Calculated properties

AgAlTi2 in No. 123 / EAM (force field) (remark: without LO-TO splitting) / highest zone-center phonon frequency: 268 cm⁻¹
AgInSnTe3Se in P1 / PET-OMAD-S (machine-learned potential) (remark: without LO-TO splitting) / highest zone-center phonon frequency: 205 cm⁻¹
Si3Ge2Sn in I-4m2, -1.2% uniaxial strain along [001] / DFT (PBEsol) (remark: without LO-TO splitting) / highest zone-center phonon frequency: 451 cm⁻¹
MgGeN2 in No. 160 / DFT (PBEsol) (remark: without LO-TO splitting) / highest zone-center phonon frequency: 822 cm⁻¹
GePTe3 in No. 148, (0001)-plane biaxial strain: +3% / vdW-DF3-opt2 (remark: without LO-TO splitting) / highest zone-center phonon frequency: 280 cm⁻¹
CaCl2-type PtO2, under uniaxial strain of -4.5% in the [001] direction, other dimensions fixed / WC (remark: without LO-TO splitting) / highest zone-center phonon frequency: 738 cm⁻¹ [measured: unstrained PtO2 (α, P-3m1): highest zone-centre phonon = 560 cm⁻¹ (Eg, highest of Raman-active modes only, Raman scattering)]
Ba2Pd2SiGe5 in Amm2, +3.6% shear strain between [010] and [100] / r2SCAN meta-GGA (remark: without LO-TO splitting) / highest zone-center phonon frequency: 268 cm⁻¹
Co2YP2 in No. 139, (100)-plane biaxial strain: -1.6% / DFT (PBEsol) (remark: without LO-TO splitting) / highest zone-center phonon frequency: 428 cm⁻¹
NaBHfO4 in No. 82 / HISS (remark: without LO-TO splitting) / highest zone-center phonon frequency: 982 cm⁻¹
NiSn in P6/mmm / HSE06 hybrid DFT (remark: without LO-TO splitting) / highest zone-center phonon frequency: 262 cm⁻¹
InCrO2 in R-3m, +1.5% biaxial strain in the (11-20) plane, other dimensions held / DFT (PBEsol) (remark: without LO-TO splitting) / highest zone-center phonon frequency: 490 cm⁻¹
C11b AlCr2 in No. 139, ε_[100] = +1%, uniaxial / DFT-LDA (remark: without LO-TO splitting) / highest zone-center phonon frequency: 403 cm⁻¹
Hg2Mg2Se3Te in No. 156 / DFT (PBEsol) (remark: without LO-TO splitting) / highest zone-center phonon frequency: 302 cm⁻¹
L12 Ru3Nb in No. 221, biaxially strained by -2.4% in the (111) plane, cell otherwise fixed / r2SCAN meta-GGA (remark: without LO-TO splitting) / highest zone-center phonon frequency: 238 cm⁻¹
AgCr2BiF8 in I422 / HSE06 hybrid DFT (remark: without LO-TO splitting) / highest zone-center phonon frequency: 485 cm⁻¹
Al2Ga2BSb5 in No. 160 / PET-OMAD-S (machine-learned potential) (remark: without LO-TO splitting) / highest zone-center phonon frequency: 540 cm⁻¹
AuPt2Hf in No. 139, (001)-plane biaxial strain: +0.5% / HSE06 hybrid DFT (remark: without LO-TO splitting) / highest zone-center phonon frequency: 149 cm⁻¹
Cd4SSe2Te in No. 115, at p = 2 GPa / PBEsol+D3(BJ)-ATM (remark: without LO-TO splitting) / highest zone-center phonon frequency: 282 cm⁻¹
Cd4ZnSSe4 in No. 44, [100], [010] shear strain component = +1.5% / DFT (PBEsol) (remark: without LO-TO splitting) / highest zone-center phonon frequency: 267 cm⁻¹
Ag4Rb2KCsTe4 in No. 107 / r2SCAN meta-GGA (remark: without LO-TO splitting) / highest zone-center phonon frequency: 128 cm⁻¹
IrRu5CrTi in No. 38 / DFT (PBEsol) (remark: without LO-TO splitting) / highest zone-center phonon frequency: 247 cm⁻¹
Al4InN2As3 in No. 119 / PET-OMAD-S (machine-learned potential) (remark: without LO-TO splitting) / highest zone-center phonon frequency: 512 cm⁻¹
HfZrC2 in No. 160 / CHGNet 0.3.0 (machine-learned potential) (remark: without LO-TO splitting) / highest zone-center phonon frequency: 542 cm⁻¹
KRbLaYTe4 in P2/m, -1.6% biaxial strain in the (001) plane / DFT (PBEsol) (remark: without LO-TO splitting) / highest zone-center phonon frequency: 169 cm⁻¹